According to PBEsol ΔSCF on r²SCAN+rVV10 geometries, a surface Cu atom (bonded to 9 Cu, and to 2 Al of the adsorbate; 0.1 Å above the adsorbate-free surface's top heavy atom) beside reacted Al2Cl6 (split into Al2Cl5 (on Cu) and Cl (on Cu)) on bare Cu(111) (coverage 1.14 per nm²) (remark: its lab check passed, but had no case like this; other products may be lower) has a core-level Cu 2p3/2 binding energy (from the Fermi level, calibrated to one measured line) of 933.21 eV and a core-level Cu 2p3/2 binding-energy shift (relative to the substrate's own line) of 0.40 eV.